{"compound": "CaGaSiN3", "space_group": "Cc", "method": "an optimally tuned hybrid with spin-orbit coupling", "theoretical band gap [eV]": 5.35}
{"compound": "monoclinic Cd(SeCN)2", "space_group": "P21/c", "method": "an optimally tuned hybrid (PBE-based)", "tuned share of exact exchange at short range [%]": 43.0, "spread of the Wannier function that it's tuned on [Å²]": 3.47}
{"compound": "tetragonal palladium indium selenide (Pd5InSe)", "space_group": "P4/mmm", "method": "r²SCAN", "density [g/cm³]": 10.41, "energy above competing phases [meV/atom]": 1, "cohesive energy [eV/atom]": 4.04, "states at Fermi level [per eV per atom]": 0.46}
{"compound": "orthorhombic potassium lanthanum tin oxide (KLaSn2O6)", "space_group": "Pmn21", "method": "r²SCAN", "electron effective mass [electron masses]": 0.39}
{"compound": "hexagonal LuIr3Be2 intermetallic", "space_group": "P6/mmm", "method": "r²SCAN", "formation energy [eV per atom]": -0.69}
{"compound": "W9Al2Si", "space_group": "P42/mmc", "method": "r²SCAN", "density [g/cm³]": 15.84, "energy above competing phases [meV/atom]": 14, "cohesive energy [eV/atom]": 7.04, "states at Fermi level [per eV per atom]": 0.44}
{"compound": "rhombohedral barium gallium hydride (BaGaH5)", "space_group": "R32", "method": "HSE", "theoretical band gap [eV]": 3.70}
{"compound": "orthorhombic barium gallium oxide (BaGa2O4)", "space_group": "Ama2", "method": "r²SCAN", "volume [Å³ per atom]": 15.8}
{"compound": "hexagonal lutetium zirconium beryllium boride (LuZr2Be3B3)", "space_group": "P-6m2", "method": "r²SCAN", "formation energy [eV per atom]": -0.52}
{"compound": "triclinic NbSe2Cl2", "space_group": "P-1", "method": "r2SCAN+rVV10", "density-of-states mass of the electrons [mₑ]": 3.92, "electron mass in the lightest direction [mₑ]": 0.60, "electron mass in the heaviest direction [mₑ]": 7.26, "electrons' distance to the next band at their edge [eV]": 0.84, "density-of-states mass of the holes [mₑ]": 4.66, "hole mass in the lightest direction [mₑ]": 1.15}
{"compound": "rhombohedral sodium thallium oxide (NaTlO)", "space_group": "R3m", "method": "r2SCAN+rVV10", "density [g/cm³]": 7.34, "energy above competing phases [meV/atom]": -22, "cohesive energy [eV/atom]": 3.20}
{"compound": "Ca3SbH(BH4)2", "space_group": "P21", "method": "r²SCAN", "formation energy [eV per atom]": -0.55}
{"compound": "HoScB4", "space_group": "Immm", "method": "phonons alone in r2SCAN, at 300 K", "mean free path of electrons at 300 K in r2SCAN [nm]": 10.3}
{"compound": "tetragonal lead gallium iodide (PbGaI5)", "space_group": "P4/n", "method": "HSE", "theoretical band gap [eV]": 2.46}
{"compound": "trigonal PdTeSe", "space_group": "P-3m1", "method": "r2SCAN+rVV10", "mean absorption of a small sphere in water from 700 to 1350 nm [μm² per μm³]": 3.2, "mean absorption of a small sphere in water from 400 to 700 nm [μm² per μm³]": 13.5}
{"compound": "brownmillerite Ca2Al2O5", "method": "r²SCAN", "theoretical least direct gap [eV]": 4.34}